monoclinic Ba<sub>2</sub>GeAs<sub>2</sub> [P2<sub>1</sub>/c], electron transport by HSE06+SOC → (S²σ/τ)_max at T = 300 K 13 ×10¹⁰ W/(m K² s), (S²σ/τ)_max at T = 600 K 25 ×10¹⁰ W/(m K² s), (S²σ/τ)_max at T = 900 K 33 ×10¹⁰ W/(m K² s)
cubic ordered In<sub>0.125</sub>Ga<sub>0.875</sub>Sb [F-43m] by r2SCAN+rVV10 → average self-force constant of In 139 N/m, average self-force constant of Ga 125 N/m, average self-force constant of Sb 150 N/m
AlB2-type yttrium diboride by r2SCAN → √⟨u_c²⟩ of Y at 298 K 0.058 Å, rms vibrational amplitude of yttrium in a direction perpendicular to c at 298 K 0.053 Å, √⟨u_c²⟩ of B at 298 K 0.068 Å, rms vibrational amplitude of boron in a direction perpendicular to c at 298 K 0.066 Å
Hf3Ir5B2 [P4/mbm] by HSE06+SOC → intrinsic σ/τ along the a axis at 300 K 12 ×10¹⁸ per Ω m s, intrinsic σ/τ along the a axis at 600 K 13 ×10¹⁸ per Ω m s, intrinsic σ/τ along the a axis at 900 K 14 ×10¹⁸ per Ω m s, undoped electrical conductivity over relaxation time along the c axis at 300 K 1600 ×10¹⁸ per Ω m s, undoped electrical conductivity over relaxation time along the c axis at 600 K 1600 ×10¹⁸ per Ω m s, undoped electrical conductivity over relaxation time along the c axis at 900 K 1500 ×10¹⁸ per Ω m s
Cs2CdV2O6Cl2 [Cm] by r2SCAN (remark: without LO-TO splitting) → highest phonon wavenumber at q = 0 (without LO–TO splitting) 996 1/cm
orthorhombic AuAlSe<sub>2</sub> [Ibam], temp. 600 K by r2SCAN+rVV10 → κ<sub>L</sub> 1.8 W m-1 K-1, lattice thermal conductivity without isotope scattering 1.8 W m-1 K-1, lattice thermal conductivity of a polycrystal with 100 nm grains 1.4 W m-1 K-1, phonon thermal diffusivity D<sub>ph</sub> 1.0 mm²/s, volumetric heat capacity at constant volume 1.69 MJ/(m³ K), heat-capacity-weighted anharmonic phonon linewidth as a percentage of frequency 5.3
X1-erbium monosilicate by r2SCAN → F<sub>vib</sub>(50 K) 75 meV/atom, F<sub>vib</sub>(100 K) 74 meV/atom, F<sub>vib</sub>(200 K) 65 meV/atom, F<sub>vib</sub>(298 K) 48 meV/atom, F<sub>vib</sub>(600 K) -35 meV/atom, F<sub>vib</sub>(1000 K) -200 meV/atom
monoclinic Al<sub>7</sub>BN<sub>8</sub> [Cm] by r2SCAN → highest LO frequency of the IR-active modes 959 1/cm
Sr4Cu2Fe3O8Se2 [I4/mmm] by r2SCAN (remark: may be too low, without LO-TO splitting) → phonon cutoff frequency 715 1/cm
monoclinic Cd<sub>2</sub>Br<sub>3</sub>F [C2/m], temp. 300 K by r2SCAN+rVV10 → median mean free path of heat carriers 12 nm, median group velocity v<sub>g</sub> of the heat carriers 1.4 km/s, median lifetime of the phonons responsible for heat conduction 7.7 ps
monoclinic lanthanum niobate (LaNbO<sub>4</sub>) [P2/c], mobile holes (h⁺) by HSE06+SOC → thermoelectric power (TEP) at 600 K with doping of 1e+18 per cubic centimetre 729 μV/K, thermoelectric power (TEP) at 600 K with doping of 1e+19 per cubic centimetre 532 μV/K, thermoelectric power (TEP) at 600 K with doping of 1e+20 per cubic centimetre 337 μV/K, thermoelectric power (TEP) at 600 K with doping of 1e+21 per cubic centimetre 164 μV/K
cubic rubidium calcium fluoride by r2SCAN → static dielectric constant ε<sub>0</sub> 13.2